Simulation summary

PBEsol gives a freestanding sheet of VSnS₄ (+2% biaxial strain in its plane) (remark: without LO-TO splitting) an ω_max(Γ) of 329 cm-1.
PBE predicts that Ni₆MgAlC₂ [P4/mmm] (-1.5% biaxial strain in the (001) plane) has a lattice constant a of 3.735 Å, a cell parameter along the c axis of 7.694 Å, a density of 6.613 g cm⁻³, a mean distance to the closest neighbouring atom of 2.033 Å, a minimum distance from Al to its nearest neighbors of 2.574 Å and a maximum first-shell Al–neighbour separation r_max of 2.641 Å.
PBE gives Sn₂GePb₂ [R3m] an atomic volume of 36.9 Å³ per atom.
PET-OMat-S (machine-learned potential) predicts that AgLiH2O2 [Pm] (at 8 GPa) has an atomic volume of 9.2 Å³ per atom.